Computed values

compound, symmetry, system, theory, remark, result
"amorphous multicomponent oxide with In, Ga and Zn cations in a mole ratio of 1:3:6", -, "Zn atom (bonded to 5 O; to 4 O without the defect; 2.46 Å from the defect) at interstitial H (charge -1; as a hydroxyl; nearest metals Zn at 2.5 Å, Ga at 2.5 Å, In at 2.6 Å, Zn at 2.6 Å and Zn at 2.9 Å)", LAK on r2SCAN geometries, "such values missed their lab check; a learned potential made the glass; metals trap two of the electrons, and in HSE06 such forms are almost never as stable as charge +1; includes a lasting rearrangement of the glass", quadrupole coupling C_Q of ⁶⁷Zn -8.1 MHz
6.25 cat.% Y + 3.12 cat.% Ce co-doped tetragonal ZrO₂ (P42/nmc) with compensating O vacancies on 1.56% of O sites, -, "no applied stress, one SQS realization with cell contents Zr₂₉Y₂CeO₆₃", r2SCAN+rVV10, -, shortest edge of the pseudocubic cell 5.112 Å; middle edge of the pseudocubic cell 5.120 Å; longest edge of the pseudocubic cell 5.182 Å
Mg-doped Σ9 (221)[11̄0] symmetric tilt grain boundary in bcc Mo, -, solute coverage of one atom per 0.89 nm², DFT (r2SCAN), this method missed its lab check, segregation energy from a substitutional site in bulk Mo (negative if bound) (most stable site) -0.93 eV
"near-interface V_O, monoclinic HfO₂(001) on amorphous SiO₂", -, "2.5 Å into the monoclinic HfO2 from interface 1, total charge +1, reaction: H in the O vacancy → the vacancy + H on a nearby anion", HSE06 + transition-state theory with a kT/h prefactor, one path at one site in one model; not checked against measurements, log10 of the zero-point-corrected forward rate per second (at 125 °C) -25.6; log10 of the zero-point-corrected forward rate per second (at 400 °C) -9.6; log10 of the zero-point-corrected reverse rate per second (at 125 °C) 3.4; log10 of the zero-point-corrected reverse rate per second (at 400 °C) 7.5
dissociation of SnOBr₂⁻ into SnOBr⁻ and Br in the gas phase, -, -, ωB97M-V//ωB97X-D3(BJ), not checked against measurements, dissociation energy at 0 K 2.01 eV
gas-phase reaction AlCl3 → AlCl2 + Cl, -, -, a collision-limit estimate on CCSD(T)//PBE0-D3(BJ) with Lindemann falloff, not checked against measurements, "log10 of an upper bound on the rate constant in s⁻¹ (300 °C, in 100 Pa of N2) -29.6"
the reaction SiFN(CH3)2* → SiN(CH3)2* + F* on Si-terminated tetragonal WSi2(112), -, -, rev-vdW-DF2, not checked against measurements, reaction energy (each species adsorbed separately) -0.18 eV
"hydroxylated α-Al2O3(0001), with 15.3 bridging OH per nm², after adsorbing 2.9 HF per nm²", -, 1.37 nm² cell, r2SCAN+rVV10, "a rebuilt layer, which a real surface needn't reach", mean Bader charge (added F bonded to 2 Al) -0.91 e; mean F-Al bond length (added F bonded to 2 Al) 1.849 Å
anatase TiO₂ co-doped with 1 Be substituting for Ti and 2 interstitial H per 16 formula units, -, "fully optimized lattice, most stable atomic arrangement found", HSE06 on r2SCAN+rVV10 geometries, the same calculation in r2SCAN+rVV10 missed its lab check; the rutile cell is partly reconstructed; the rutile cell can't hold a distortion that may lower it; these methods wrongly put other TiO2 phases below rutile, energy relative to the rutile phase -50.0 meV per formula unit
the gas-phase reaction ZnH(hmds) → ZnH + hmds, -, hmds: bis(trimethylsilyl)amido, a collision-limit estimate on PBE0-D3(BJ), not checked against measurements, log10 of an upper bound on the high-pressure rate constant in s⁻¹ (200 °C) -22.7; log10 of an upper bound on the high-pressure rate constant in s⁻¹ (300 °C) -15.5; log10 of an upper bound on the high-pressure rate constant in s⁻¹ (400 °C) -10.4
aqueous cleavage of the Si-N bond of Si(OH)3-NHSiH3 (a cluster model of silicon nitride) by NH2OH (by its O), -, "3 additional explicit H₂O, etchant at 1 mol L⁻¹, associative reaction path", PBE0-D3(BJ)/SMD//B3LYP-D4, this method missed its lab check, "Gibbs energy of the reactant complex relative to the separated reactants (25 °C) 8.6 kJ/mol; Gibbs energy of the first transition state relative to the separated reactants (Si-O forms, 25 °C) 76.3 kJ/mol; Gibbs energy of the first intermediate relative to the separated reactants (adduct, 25 °C) 52.3 kJ/mol; Gibbs energy of the second transition state relative to the separated reactants (H transfer, 25 °C) 49.8 kJ/mol; Gibbs energy of the second intermediate relative to the separated reactants (adduct, 25 °C) 38.5 kJ/mol; Gibbs energy of the third transition state relative to the separated reactants (Si-N breaks, 25 °C) 42.9 kJ/mol"
Pd₂Si, "P6̄2m, #189", interstitial H (Hᵢ) diffusion, DFT (r2SCAN), not checked against measurements, migration barrier for diffusion within the (001) plane (without zero-point energy) 0.24 eV; migration barrier for diffusion within the (001) plane (with zero-point energy) 0.16 eV